hybrid DFT (HSE06) predicts that zincblende GeSi in No. 216 ([001] axis strained uniaxially by -2.4%) has an average volume per atom of 21 Å3/atom.
DFT (PBEsol) gives NbV10W in No. 12 (Immm ordering) an average volume per atom of 14 Å3/atom.
r2SCAN+D3(BJ) gives 1T-Sc2CCl2 in P-3m1 an average volume per atom of 18 Å3/atom.
DFT (r2SCAN) gives Co8NbTaW2 in No. 156 ([1-100] axis strained uniaxially by -4.5%) an average volume per atom of 12 Å3/atom.